{"compound": "Mg2TeO5", "space_group": "No. 15", "method": "HSE06", "electron Fermi-surface complexity factor calculated with the HSE06 hybrid functional": 1, "minimum eigenvalue of the electron effective mass tensor at the HSE06 level [m₀]": 0.42, "m_e* (HSE06, heaviest direction) [m₀]": 0.52, "minimum vertical separation between the two lowest conduction bands near the CBM (HSE06) [eV]": 2.08, "assured electron complexity factor (HSE06)": 1, "assured electron density-of-states effective mass (HSE06) [m₀]": 0.45}
{"compound": "SrZnPF", "space_group": "P4/nmm", "system": "(102) surface", "method": "r²SCAN+rVV10", "CBM depth below vacuum (semi-local functional) [eV]": 2.68, "semi-local DFT ionization potential (IP) [eV]": 3.85}